Formula & Space group & System & Theory & Remark & A_iso(¹³⁹La) [MHz] & Anisotropic ¹³⁹La hyperfine coupling constant b (A∥ = a + 2b) [MHz] \\
\hline
hexagonal lanthanum oxide & P-3m1 & complex formed by a Ge-for-La substitution and a F-for-O substitution, charge +1, spin 1/2, on the O site with 6 La at a mean 2.73 Å, about Cs symmetry, nucleus: La with 7 O at 2.36 to 2.78 Å, 3.92 Å from the atom with the most spin, mean of 2 alike & r²SCAN on HSE06 geometries & this charge is never the stable one; the isotropic part lacks core polarization & 8.93 & 1.45 \\